{"compound": "AgI", "space_group": "F-43m", "method": "HSE06", "theoretical energy band gap [eV]": 2.50, "expt.": "band gap 2.8 eV (zincblende)"}